## MgZnSn2As4 (I-4), magnesium-on-zinc antisite (Mg_{Zn}), optimal growth conditions for forming the defect
r2SCAN+rVV10 with HSE06 band edges results
E_f(q = 0, E_F = E_VBM): -0.05 eV

## olivine-type Mg2GeSe4, germanium-on-magnesium antisite (Ge_{Mg}), 4a site (0, 0, 0), most favorable growth conditions for the defect
r2SCAN with HSE06 band edges results
remark: further charges may be stable
defect formation enthalpy with the Fermi energy at midgap: 0.47 eV

## Ta3S2 (Aem2), dilute Se dopant
r2SCAN meta-GGA results
remark: it replaces S
E_sol at the solubility limit: 0.08 eV
volume change: 3.1 Å³ per solute atom

## SrMg3TiN4 (I4_1/a), vacancy on the titanium sublattice (V_{Ti}), optimal growth conditions for forming the defect
r2SCAN with HSE06 band edges results
E_f(q = -3, E_F = E_VBM): 11.79 eV
E_f(q = -4, E_F = E_VBM): 14.17 eV

## MgAs4 (P4_12_12), hydrogen interstitial (H_{i}), optimal growth conditions for forming the defect
r2SCAN with HSE06 band edges results
E_f(q = +1, E_F = E_VBM): 0.82 eV
E_f(q = 0, E_F = E_VBM): 2.18 eV
E_f(q = -1, E_F = E_VBM): 2.98 eV

## β-silicon nitride (P6_3/m), diffusion of the C_{N}-V_{N} complex, net charge 0
r2SCAN meta-GGA results
remark: In r2SCAN a form with the empty site further from the guest, or the host further rearranged, lies up to 0.4 eV below the lowest compact form; The program warned of excitonic_instability at the lowest form or on the highest hop, so an electronic state may not be the lowest; At the highest saddle the closed shell isn't the lowest electronic state
migration barrier at least along [0 0 1]: 5.19 eV
energy of the highest saddle point for an impurity jump: 5.19 eV
upper bound on the 3D migration barrier: 5.44 eV

## MgCdSi2P4 (I-4), silicon-on-magnesium antisite (Si_{Mg})
r2SCAN with HSE06 band edges results
free-to-bound emission linewidth at 300 K (hole capture in charge state +1): 0.34 eV

## Zn5Se4S (R3m), sulfur interstitial (S_{i}), optimal growth conditions for forming the defect
r2SCAN with HSE06 band edges results
E_f(q = +2, E_F = E_VBM): 2.32 eV
E_f(q = +1, E_F = E_VBM): 2.14 eV
E_f(q = 0, E_F = E_VBM): 1.98 eV
E_f(q = -2, E_F = E_VBM): 7.04 eV

## TmMoO4F (C2/m), F on O's site, site 4i at 0.26 0 0.45
r2SCAN with HSE06 band edges results
remark: further charges may be stable; 4f levels left out
trap level E_t − E_v (+/0): 3.85 eV
trap depth E_c − E_t (+/0): 1.36 eV

## BaCuScTe2Se (Cmcm), magnesium on the copper site (Mg_{Cu}), optimal growth conditions for forming the defect
r2SCAN+rVV10 with HSE06 band edges results
remark: further charges may be stable
defect formation enthalpy with the Fermi energy at midgap: 0.65 eV

## Zn4SeS3 (P-43m), sulfur interstitial (S_{i})
HSE06 hybrid DFT results
trap level E_t − E_v (2+/+): 0.13 eV
trap depth E_c − E_t (2+/+): 2.92 eV
trap level E_t − E_v (+/0): 0.43 eV
trap depth E_c − E_t (+/0): 2.63 eV
trap level E_t − E_v (0/2−): 2.90 eV
trap depth E_c − E_t (0/2−): 0.16 eV

## quadruple perovskite BiMn7O12 (Cm)
r2SCAN+U results
magnetic moment: 1.40 μB/atom

## MnP5O15 (P21/m)
HSE06 hybrid DFT results
computed E_g (monolayer): 2.46 eV

## BaBi2B4O10 (P2_1/c), hydrogen interstitial (H_{i})
r2SCAN with HSE06 band edges results
trap level E_t − E_v (+/−): 3.12 eV
trap depth E_c − E_t (+/−): 1.58 eV

## rock-salt magnesium oxide, hydrogen hopping between interstitial positions, singly negative
RPA+ on r2SCAN's orbitals results
remark: this method missed its lab check
migration energy for three-dimensional diffusion: 0.89 eV

## Rh2O3(II)-type indium oxide, small hole polaron
r2SCAN meta-GGA results
energy gain of the trapped state over the delocalized state: 0.41 eV
E_t − E_v: 1.40 eV
lattice distortion energy: 0.99 eV